Within HSE06, Br substituting for O (next to 2 Al and 1 V) in AlVO4 (Pnc2) (1 in 16) is found to have an a of 4.841 angstrom, a b-axis length of 4.598 angstrom, a cell parameter along the c axis of 5.682 angstrom, a mean distance between the dopant and its 3 nearest neighbours of 2.506 angstrom and a volume change per atom of 13.35 %.
Within PET-OMAD-S (machine-learned potential), a neutral Ge vacancy (5-fold site) in La2AgCu4Ge3 (P-4m2) (30-atom cell, from the pure elements) is found to have a formation energy of 1.76 eV.
filled skutterudite NdRu4Sb12 was studied in rMS-RPBEl, where its DOS within ~0.4 eV of E_F equals 0.639 states/eV per atom, its spin polarization P close to the Fermi level equals 17.83 % and its largest local spin magnetic moment μ_spin equals 2.943 μ_B.
Within PBEsol, a magnesium-on-lithium substitution in LiLa2AuO2Se2 (P-4m2, No. 115) (substituted fraction x = 1/4) is found to have a substitution energy E_sub of 1.36 eV.
Within HSE06, the half-Heusler HfRuSb (110) surface (4.4 Å slab) is found to have a DOS within ~0.2 eV of E_F of 0.691 states/eV per atom.
Within r²SCAN+SOC, a selenium-on-antimony substitution in AuSnSb (P213, No. 198) (substituted fraction x = 1/8) is found to have a DOS within ~0.4 eV of E_F of 0.332 states/eV per atom.
Nb5Cr (Cmmm, No. 65) was studied in r2SCAN, where its heat of formation equals 0.11 eV per atom.
CoRe2O8 (P-3m1) was studied in r²SCAN+rVV10, where its heat of formation equals -1.58 eV per atom.
Zn5IrPd10 (Immm, No. 71) was studied in PBEsol, where its volume per atom equals 14.1 Å³/atom.
the SrCa2MgAu4 (10-10) surface (R-3m, No. 166) (5.7 Å slab) was studied in r2SCAN, where its vacuum work function equals 3.00 eV.
the Au2Cu (010) surface (Pnma, No. 62) (8.0 Å slab) was studied in r2SCAN (remark: doubtful: it includes the strain energy of another functional's geometry), where its E_surf equals 1.15 J/m².
the CdHgZn2Te4 (010) surface (Cm, No. 8) (11.1 Å slab) was studied in PET-OMat-S (machine-learned potential), where its E_surf equals 0.14 J/m².